First-principles data

With TASK, we obtain for a near-interface Sb_Si defect on a Si DB site (three N neighbors) in the SiO2/Si3N4 stack (within non-crystalline Si3N4, 2.0 Å from interface no. 1) (remark: one site in one model; a metastable level in HSE06; the defect moves or rebonds away from this site; the same calculation in HSE06 missed its lab check) a trap energy E_T − E_V for the -1/-2 transition, with respect to the a-Si3N4 valence band of 2.63 eV.